monoclinic Mo3S4Se2 in Cm, two-dimensional structure, 1L; r2SCAN+D3(BJ)-ATM (remark: doubtful); E_vac − E_CBM 4.4 eV
bcc Fe (110), slab thickness = 10.0 Å; PW91; surface energy σ 2.5 J m⁻² [experimental value: Fe (Im-3m): mean surface energy 1.95 J/m² (in ultra high vacuum or helium)]
HP3-SiS2 (110), slab thickness = 10.0 Å; HSE06@PBE; ionisation energy 7.5 eV
cubic Ti4Pt4SiGe3 in P-43m; PBEsol (remark: doubtful); ε(0) 24
trigonal GaAlB4N6 in P3m1; PBE; B0 271 GPa
Ba2ZrTaO6 in Fm-3m; r2SCAN; calculated band gap 0.0 eV
trigonal BaTlSiH (11-20) in P3m1, slab thickness = 11.3 Å; PBEsol; film thickness (nucleus to nucleus) 11.44 Å; smallest interatomic separation 1.848 Å
Ru2Al3, (001) slab, thickness of about 7 Å, with substitution of the outermost Al by Co; PBE; workfunction 4.3 eV